Crystal; System; Functional; Remark; Result
Ru(0001) (clean surface); "surface Ru atom (bonded to 9 Ru, and to Mo of the adsorbate; 0.1 Å below the adsorbate-free surface's top heavy atom) beside the adsorbed product of the step MoOCl4 → MoOCl3* + Cl*, coverage 0.99 per nm²"; RPBE ΔSCF on r²SCAN+rVV10 geometries; "its lab check passed, but had no case like this; the product may have lower forms"; "BE(Ru 3d5/2) relative to the Fermi edge with single-line experimental calibration 279.65 eV; ΔBE(Ru 3d5/2) vs. the substrate peak -0.34 eV"
clean RuAl(110); "surface Ru atom (bonded to 6 Al and 4 Ru, and to I of the adsorbate; level with the adsorbate-free surface's top heavy atom; one of 4 alike) beside intact adsorbed TiI4, coverage 1.00 per nm²"; RPBE ΔSCF on r²SCAN+rVV10 geometries; "its lab check passed, but had no case like this; partly dissociated, with a bond stretched by over 18%; its calibration, in a metal, may not carry over; at best metastable, as a reacted form is lower"; BE(Ru 3d5/2) relative to the Fermi edge with single-line experimental calibration 278.73 eV